First-principles data

Q: What does DFT (r2SCAN) give for the Σ = 19 (532)[-111] symmetrical tilt GB in fcc Al (remark: not checked against measurements)?
A: The work of separation is 1.55 J/m².

Task: estimate the ωB97X-D3(BJ) result for gaseous CF3CH2OH⁺ (doublet, cation of: 2,2,2-trifluoroethanol).
Answer: Hirshfeld spin population on the C atom that bears no H 0.26 and Hirshfeld spin population on each F atom 0.09

Q: What does optB88-vdW//rev-vdW-DF2 give for the dissociation of adsorbed N2H4 into adsorbed NH2NH and H on NH-precovered Ru(0001) (5.9 NH per nm²) (in-plane cell area 1.02 nm²) (remark: the same calculation in rev-vdW-DF2 missed its lab check on clean surfaces' barriers; any barrier to entering the layer is left out)?
A: The energy of the transition state relative to the gas-phase reactant is -0.49 eV.

Q: What does CCSD(T)//ωB97X-D3(BJ) give for the reaction NBr3(g) → NBr2(g) + Br(g) (remark: not checked against measurements)?
A: The bond dissociation energy at 0 K is 1.18 eV.

Q: What does hybrid DFT (HSE06) give for S-site Cl in free-standing 2H-MoS2 single layer (remark: such values missed their lab check)?
A: The transition level above valence band (+1/0) is 1.38 eV, the transition level below conduction band (+1/0) is 0.84 eV, the transition level relative to the vacuum level (+1/0) is -4.99 eV, the transition level above valence band (0/-1) is 2.34 eV, the transition level below conduction band (0/-1) is -0.12 eV and the transition level relative to the vacuum level (0/-1) is -4.04 eV.

Q: What does r²SCAN+rVV10 give for single Pd atom on free-standing monolayer 1H-MoS2 with a single Mo vacancy (at its adsorption site)?
A: The Bader charge of Pd is 0.33 e, the Hirshfeld moment of Pd is 0.00 μB, the net spin moment is 0 μB and the shortest Pd-S distance is 2.29 Å.

Q: What does LAK ΔSCF on r²SCAN geometries give for an In atom (neighbours O at 2.11, 2.13, 2.16, 2.19 and 2.21 Å; nearest metal Zn at 3.17 Å; 2.5 Å from the defect) at interstitial H (charge +1; as a hydroxyl; nearest metals Zn at 2.5 Å, In at 2.5 Å, Ga at 2.6 Å, Zn at 2.7 Å and Zn at 3.0 Å) in amorphous In-Ga-Zn-O (In:Ga:Zn = 5:1:6) (remark: not checked against measurements; a learned potential made the glass; includes a lasting rearrangement of the glass; without the cell's charged background, about 0.2 eV higher per unit of positive charge)?
A: The core-level In 3d binding-energy shift (relative to its element's mean in the defect-free film) is 0.57 eV.

Q: What does r²SCAN+rVV10 give for polar orthorhombic (Pca21) Hf0.5Zr0.5O2 with Lu on 3.12% of the cation sites and Ta on 3.12% of the cation sites (stress-free, one quasi-random Hf15Zr15LuTaO64 cell, lowest unconstrained path found for polarization reversal in 32 formula units) (remark: not checked against measurements)?
A: The switching barrier is 54.5 meV per formula unit.